zinc-doped GaAs with a dopant concentration of 10^20.2 cm⁻³, annealed at 500 °C after growth at 1000 °C, an anion share of 0.55 and a hydrogen partial pressure of 10^−2 bar; HSE (33% exact exchange) defect energies in mass action; base-10 logarithm of the hole concentration per cm³ 20.19; log₁₀ of the charge carried by compensating defects in e per cm³ 18.25
WS2, doped with 10^20.4 cm⁻³ Nb, grown at 1000 °C with anion share 0.85; VASP (PBEsol); base-10 logarithm of the hole concentration per cm³ 20.40; dopant supersaturation -0.356 eV